r2SCAN run on Al3NbTa2B12 in P6/mmm, #191, H interstitial finished: change of the cell's net moment with one H atom added = 0.00 μB
r2SCAN run on SnMnFe2 in Cmcm, #63, H interstitial finished: change of the cell's net moment with one H atom added = -0.59 μB, net moment lost on adding one H atom = 0.59 μB
r2SCAN run on Mg2B in P-3m1, interstitial H finished: change of the cell's net moment with one H atom added = 0.00 μB
r2SCAN run on HfFeSn in F-43m, interstitial H finished: change of the cell's net moment with one H atom added = -0.53 μB, net moment lost on adding one H atom = 0.53 μB
r2SCAN run on Y6Cu23 in Fm-3m, interstitial H finished: change of the cell's net moment with one H atom added = 0.00 μB
MS2 run on InMg5Sb4 in P-3m1, #164, H interstitial finished: change of the cell's net moment with one H atom added = 0.00 μB
r2SCAN run on Mg3Sc in I-43m, #217, H interstitial finished: change of the cell's net moment with one H atom added = 0.00 μB
revTPSS run on TaGeSb in P4/nmm, #129, H interstitial finished: change of the cell's net moment with one H atom added = 0.00 μB
r2SCAN run on PrNiB in P4/nmm, interstitial H (remark: 4f moments left out) finished: change of the cell's net moment with one H atom added = 0.38 μB